NaGa4 (space group #139) (under biaxial strain of -3.6% in the (001) plane, other dimensions fixed) was studied in PBEsol (remark: doubtful), where its distance from sodium to the furthest atom in its first coordination sphere equals 3.465 angstrom.

Na3LiZn2S4 (space group Imm2) was studied in PBEsol, where its distance from sodium to the furthest atom in its first coordination sphere equals 3.420 angstrom.

Within PBEsol, natroxalate (NaCO2) (under uniaxial strain of +1% in the [010] direction) is found to have a distance from sodium to the furthest atom in its first coordination sphere of 2.522 angstrom and an average Poisson strain of -0.399 %.

NaZnHBr2 (space group #47) was studied in PBEsol, where its distance from sodium to the furthest atom in its first coordination sphere equals 3.111 angstrom.

NaNbOH3 (space group #2) (at a pressure of 3 GPa) was studied in PBE, where its distance from sodium to the furthest atom in its first coordination sphere equals 2.455 angstrom and its ΔV/V equals -9.140 %.

Within PBEsol, NaLaTi2O6 (space group #38) ((010) plane strained biaxially by +2.4%) is found to have a distance from sodium to the furthest atom in its first coordination sphere of 3.007 angstrom and an ε_zz (z normal to the (010) plane) of -1.569 %.

NaLiMg2F6 (space group Amm2) (at 2.5 GPa) was studied in r2SCAN, where its distance from sodium to the furthest atom in its first coordination sphere equals 2.547 angstrom and its ΔV/V equals -3.163 %.

Within PBE, NaFeO2 (space group #12) ((100) plane strained biaxially by +2.4%) is found to have a distance from sodium to the furthest atom in its first coordination sphere of 2.469 angstrom and an ε_zz (z normal to the (100) plane) of -1.674 %.

Within PBEsol, NaIO2F2 (space group #63) ((010) plane strained biaxially by -1.2%) is found to have a distance from sodium to the furthest atom in its first coordination sphere of 2.350 angstrom and an ε_zz (z normal to the (010) plane) of 0.392 %.

Within PBEsol, Na3Bi2 (space group C2/c) (+1.2% uniaxial strain along [100]) is found to have a distance from sodium to the furthest atom in its first coordination sphere of 4.012 angstrom and an average Poisson strain of -0.353 %.

Within PBEsol, K3Na3Cu6As4 (space group #8) ((001) plane strained biaxially by -0.75%) is found to have a distance from sodium to the furthest atom in its first coordination sphere of 3.865 angstrom and an ε_zz (z normal to the (001) plane) of 0.891 %.

Within PBE, Na5LiS6 (space group #38) is found to have a distance from sodium to the furthest atom in its first coordination sphere of 2.976 angstrom.

Na2CuF4 (space group #14) (under uniaxial strain of +2% in the [010] direction) was studied in PBE, where its distance from sodium to the furthest atom in its first coordination sphere equals 2.772 angstrom and its average Poisson strain equals -0.665 %.

NaYIr5Ag5 (space group #35) (at a pressure of 12 GPa) was studied in PBEsol, where its distance from sodium to the furthest atom in its first coordination sphere equals 2.946 angstrom and its ΔV/V equals -7.388 %.

NaLiSi2 (space group Imm2) (at 1.5 GPa) was studied in PBE, where its distance from sodium to the furthest atom in its first coordination sphere equals 3.154 angstrom and its ΔV/V equals -8.823 %.

Within LDA, Na2SO4-V (under uniaxial strain of +1% in the [100] direction) is found to have a distance from sodium to the furthest atom in its first coordination sphere of 2.446 angstrom and an average Poisson strain of -0.271 %.

natrite (Na2CO3) ((001) plane strained biaxially by -2.4%) was studied in PBE, where its distance from sodium to the furthest atom in its first coordination sphere equals 2.664 angstrom and its ε_zz (z normal to the (001) plane) equals 2.671 %.

Within PBE, Na4AgCl5 (space group #71) is found to have a distance from sodium to the furthest atom in its first coordination sphere of 2.853 angstrom.

Within PBEsol, K2NaGaAs2 (space group Ibam) (-1% biaxial strain in the (001) plane) is found to have a distance from sodium to the furthest atom in its first coordination sphere of 3.415 angstrom and an ε_zz (z normal to the (001) plane) of 0.526 %.

Within PBEsol, Na2LiNi3O6 (space group #2) is found to have a distance from sodium to the furthest atom in its first coordination sphere of 2.324 angstrom.

Within PBEsol, T1-phase NaNbO3 ((001) plane strained biaxially by -1.5%) is found to have a distance from sodium to the furthest atom in its first coordination sphere of 2.863 angstrom and an ε_zz (z normal to the (001) plane) of 0.727 %.

Within PBEsol, NaNiO2 (space group #14) ((001) plane strained biaxially by +2%) is found to have a distance from sodium to the furthest atom in its first coordination sphere of 2.468 angstrom and an ε_zz (z normal to the (001) plane) of -1.514 %.

Na2H3CO4F (space group #11) ((010) plane strained biaxially by -2%) was studied in r2SCAN, where its distance from sodium to the furthest atom in its first coordination sphere equals 2.427 angstrom and its ε_zz (z normal to the (010) plane) equals 1.214 %.

Na2ZnBr4 (space group #62) was studied in PBEsol, where its distance from sodium to the furthest atom in its first coordination sphere equals 3.000 angstrom.